Computed values

HfTiS2Se2 in No. 10 / DFT-LDA / DOS near EF (about ±0.2 eV): 0.179 states/eV per atom
diindium tritelluride (In2Te3) in No. 166 / DFT-LDA / DOS near EF (about ±0.2 eV): 0.289 states/eV per atom
MgTiCu2 in P4/mmm, (110) surface, 8.8 Å film / DFT (PBE) / DOS near EF (about ±0.2 eV): 0.836 states/eV per atom / highest spin magnetic moment among all atomic sites: 0.283 μ_B
ScSbSeTe2 in No. 160 / DFT (PBE) (remark: doubtful) / DOS near EF (about ±0.2 eV): 0.020 states/eV per atom
θ-Al2Cu(101) slab in No. 140, film 5.7 angstroms in thickness / WC / DOS near EF (about ±0.2 eV): 0.329 states/eV per atom
B2 MgY / DFT (PBE) / DOS near EF (about ±0.2 eV): 1.279 states/eV per atom / mean Fermi speed: 3.084 10⁵ m/s
Sr4PdPb(100) slab in No. 31, film 5.3 angstroms in thickness / r2SCAN meta-GGA / DOS near EF (about ±0.2 eV): 0.798 states/eV per atom
Ti, (10-10) film, about 13 Å thick / DFT (PBEsol) / DOS near EF (about ±0.2 eV): 1.252 states/eV per atom
IrCo3Ru2(10-10) slab in No. 164, film 4.5 angstroms in thickness / DFT (PBEsol) / DOS near EF (about ±0.2 eV): 1.433 states/eV per atom / near-EF spin polarization: -22.53 % / highest spin magnetic moment among all atomic sites: 1.756 μ_B
Pd2Ni5 in C2/m, (100) surface, 4.0 Å film / DFT (PBEsol) / DOS near EF (about ±0.2 eV): 2.129 states/eV per atom / near-EF spin polarization: -80.57 % / highest spin magnetic moment among all atomic sites: 0.841 μ_B
Ga2NAs in R3m / r2SCAN meta-GGA / DOS near EF (about ±0.2 eV): 0.115 states/eV per atom
LaNi2P2 in No. 139 / DFT (PBE) / DOS near EF (about ±0.2 eV): 0.393 states/eV per atom
NiCuSb2 in P-3m1, (10-10) surface, 3.5 Å film / AM05 / DOS near EF (about ±0.2 eV): 0.529 states/eV per atom
NaTl-type LiZn(111) slab, film 3.6 angstroms in thickness / DFT-LDA / DOS near EF (about ±0.2 eV): 0.499 states/eV per atom
PtPdGeSi in No. 31 / r2SCAN meta-GGA / DOS near EF (about ±0.2 eV): 0.243 states/eV per atom
B2 PtAl / WC / DOS near EF (about ±0.2 eV): 0.345 states/eV per atom
CoCuSi2, film, in (010) orientation,, ≈11-Å-thick layer, indices in the ordered crystal's lattice basis / r2SCAN meta-GGA / DOS near EF (about ±0.2 eV): 0.469 states/eV per atom
iron monoaluminide (FeAl) in No. 221, (110) facet, film 8.3 angstroms in thickness / DFT (PBEsol) / DOS near EF (about ±0.2 eV): 0.938 states/eV per atom / near-EF spin polarization: -58.76 % / highest spin magnetic moment among all atomic sites: 1.948 μ_B
Al3In(100) slab in No. 139, film 10.5 angstroms in thickness / DFT (PBE) / DOS near EF (about ±0.2 eV): 0.466 states/eV per atom
CoPtGeSi(010) slab in No. 26, film 12.1 angstroms in thickness / optB88-vdW / DOS near EF (about ±0.2 eV): 0.363 states/eV per atom
PbGe(110) slab in No. 216, film 9.1 angstroms in thickness / DFT (PBE) (remark: doubtful) / DOS near EF (about ±0.2 eV): 0.190 states/eV per atom
NbRu2Al(110) slab in No. 225, film 4.3 angstroms in thickness / r2SCAN+rVV10 / DOS near EF (about ±0.2 eV): 0.685 states/eV per atom
Pt2GeSi in P21, (001) surface, 10.9 Å film / r2SCAN+D3(BJ)-ATM+SOC / DOS near EF (about ±0.2 eV): 0.333 states/eV per atom
PdNiSi2(010) slab in No. 11, film 3.4 angstroms in thickness / DFT (PBE) (remark: doubtful) / DOS near EF (about ±0.2 eV): 0.522 states/eV per atom
rocksalt indium(III) phosphide / r2SCAN meta-GGA / DOS near EF (about ±0.2 eV): 0.506 states/eV per atom / mean Fermi speed: 7.031 10⁵ m/s
NaCl-type scandium bismuthide(110) slab, film 6.3 angstroms in thickness / revPBE / DOS near EF (about ±0.2 eV): 0.636 states/eV per atom
tantalum mononitride (TaN), film, in (10-10) orientation,, film thickness ~8 Å / DFT (PBEsol) / DOS near EF (about ±0.2 eV): 0.407 states/eV per atom
4Hc-tantalum diselenide, 2D slab, 4-layer / rev-vdW-DF2 / DOS near EF (about ±0.2 eV): 0.777 states/eV per atom
WMo2(001) slab in No. 69, film 13.3 angstroms in thickness / optB86b-vdW / DOS near EF (about ±0.2 eV): 0.775 states/eV per atom
Ni2GeSi in Pmn21, (100) surface, 8.4 Å film / DFT (PBE) / DOS near EF (about ±0.2 eV): 0.441 states/eV per atom
CoNiAl2 in No. 4 / DFT (PBE) / DOS near EF (about ±0.2 eV): 0.768 states/eV per atom
AuCuSn2(10-10) slab in No. 164, film 14.7 angstroms in thickness / WC / DOS near EF (about ±0.2 eV): 0.452 states/eV per atom